Computed values

* tetragonal BiBaRa (P4/nmm, tetragonal): r2SCAN+rVV10 density 6.83 g cm⁻³, E_hull (compound itself excluded from the hull) 36 meV/atom, E_coh per atom 3.09 eV per atom
* tetragonal GaLiSiTe4 (I-4, tetragonal): r2SCAN density 4.67 g cm⁻³, E_coh per atom 3.06 eV per atom
* trigonal TiGa5Sm3O14 (P3, trigonal), temperature: 300: Boltzmann equation in PET-OMat, on a structure that the potential relaxed and DFT didn't κC/(κP + κC) at room temperature (phonon BTE, ML potential) 41 %, fraction of the scattering of heat-carrying phonons arising from four-phonon (4ph) processes at room temperature in a Boltzmann transport calculation with a machine learning interatomic potential (MLIP) 9 %, phonon mean-free-path at a normalised accumulated thermal conductivity of 0.5 at room temperature (Peierls–Boltzmann equation, ML interatomic potential) 5.8 nm, κL along a at room temperature (MLIP, BTE) 1.16 W/mK, lattice thermal conductivity along the b axis at room temperature from the Boltzmann transport equation with a machine-learning potential 1.16 W/mK, c-axis phonon thermal conductivity κph at room temperature (Boltzmann transport equation, MLFF) 1.87 W/mK
* KAlSn (P4/nmm): PBEsol resistivity of a square wire of width 8 nm at room temperature 54.3 μΩ-cm